| Crystal | Space group | Method | Remark | Formation enthalpy [eV atom⁻¹] |
|---|---|---|---|---|
| In₄BPAs₄ | I4mm, #107 | PET-OMAD-S (machine-learned potential) | - | 0.20 |
| MoW₂NbSe₈ | P3m1, #156 | r²SCAN | doubtful: it includes the strain energy of another functional's geometry | -0.72 |
| Pb4SSeTe2 | C2/m | MACE-MPA-0 (machine-learned potential) | - | -0.49 |
| Sn₂SO₅ | C2/m, #12 | LDA | doubtful: it includes the strain energy of another functional's geometry | -1.63 |